First-principles data

| compound | system | theory | distance between the Ti and F atoms that become bonded in the reaction [Å] | MBO of the Ti–F bond that forms in the reaction |
|---|---|---|---|---|
| post-reactive complex for PtF6 + TiCl4 → PtClF5 + TiCl3F (ligand exchange, gas phase) | triplet | ωB97X-D3(BJ) | 1.72 | 1.12 |